ordered BaPt2As0.5P0.5 [F222, orthorhombic] | OFR2 | mean density of states in a window of roughly ±0.4 eV centred on EF: 0.377 states/eV per atom | energy relative to the composition-weighted average of BaPt2P and BaPt2As in their I41/amd forms: -7.792 meV per atom
Ni6BSi2 [P31m, trigonal], neutral antisite boron on the nickel sublattice (12-fold site), simulation box of 27 atoms | HSE | mean density of states in a window of roughly ±0.4 eV centred on EF: 0.202 states/eV per atom
BaSr2Zn [P4mm], neutral Zn vacancy, 32-atom cell | HISS | mean density of states in a window of roughly ±0.4 eV centred on EF: 0.913 states/eV per atom
Sc2ZrIr9 [P4/mmm, tetragonal], neutral antisite iridium on the scandium sublattice, simulation box of 24 atoms | r2SCAN+D3(BJ)+SOC | mean density of states in a window of roughly ±0.4 eV centred on EF: 0.735 states/eV per atom
HfWRuC [P-6m2, hexagonal] | HSE12s | mean density of states in a window of roughly ±0.4 eV centred on EF: 0.412 states/eV per atom
LaInAl [P31m], Sn substituting for In, 1 in 9 | GGA-PBEsol | mean density of states in a window of roughly ±0.4 eV centred on EF: 0.624 states/eV per atom
orthorhombic LaTiO3 [Pnma, orthorhombic], substitutional cadmium on the lanthanum site, 25% Cd doping | HSE | mean density of states in a window of roughly ±0.4 eV centred on EF: 0.311 states/eV per atom
FePt3Ni12 [I4/mmm, tetragonal] | r²SCAN | mean density of states in a window of roughly ±0.4 eV centred on EF: 0.952 states/eV per atom | spin polarization near the Fermi level: -67.68 % | largest atomic spin magnetic moment: 3.262 Bohr magnetons
La2Ag3CuSn4 [P-4m2, tetragonal], neutral antisite copper on the silver sublattice (5-fold site), simulation box of 30 atoms | GGA-PBEsol | mean density of states in a window of roughly ±0.4 eV centred on EF: 0.395 states/eV per atom
Hf2MnB2 [P4/mbm, tetragonal], substitutional copper on the manganese site, 1 out of 6 | r²SCAN | mean density of states in a window of roughly ±0.4 eV centred on EF: 0.406 states/eV per atom
RhCoAl2 [Fm-3m, cubic], neutral antisite rhodium on the aluminum sublattice, simulation box of 32 atoms | r2SCAN+rVV10 | mean density of states in a window of roughly ±0.4 eV centred on EF: 0.441 states/eV per atom
BaPdZn2 [R3m], Ga substituting for Zn (site 2 of 2), 1 in 16 | r²SCAN | mean density of states in a window of roughly ±0.4 eV centred on EF: 0.520 states/eV per atom